LaBiO₂I₂ (P4mm) by r2SCAN => hole mass (harmonic mean over directions) 0.738 m_e
CuAl₂Se₃Cl (Cm) by LDA => formation energy -0.87 eV per atom
WMoIrCo (Pmmm), biaxial ε∥ = -1.2%, (001) plane by PBEsol => volume 13.5 Å³ per atom
In₆S₂Se₂Te₅ (C2/m), at the lattice parameters of Sb₆S₂Se₂Te₅ by LDA => density of states within about 0.4 eV of the Fermi level 0.322 states/eV per atom
TiPt₃In₂ (P4/mmm) by PBEsol => density of states within about 0.2 eV of the Fermi level 0.364 states/eV per atom, shear modulus (Hill average) 35.35 GPa, Young's modulus (Hill average) 99.17 GPa, elastic constant C11 196.5 GPa, elastic constant C12 176.3 GPa, elastic constant C13 150.0 GPa
TaNb₃AsBi₃ (Pmm2), uniaxial strain ε = +2.4% along [010] by PBEsol => lowest optical phonon at the zone centre (negative if imaginary) 42.44 cm⁻¹
NbRu₅ (P6̄2m) by r2SCAN => volume 14.2 Å³ per atom
Mg2CuSn (P4/mmm) by HSE06 (remark: doubtful: it relaxed to a cell whose proportions differ from the given one's by over 8%) => density of states within about 0.2 eV of the Fermi level 0.318 states/eV per atom, mean Fermi velocity 11.57 10⁵ m/s, elastic constant C11 75.89 GPa, elastic constant C12 33.96 GPa, elastic constant C13 57.04 GPa, elastic constant C33 48.87 GPa